First-principles data

Formula, System, Functional, Remark, ΔE_elec (doublet − quartet) [eV]
gaseous Cr(CO)4(CNMe)⁺, "quartet, cation of: tetracarbonyl(methyl isocyanide)chromium", ωB97M-V//ωB97X-D3(BJ), a ground state's spin is unsure, 0.07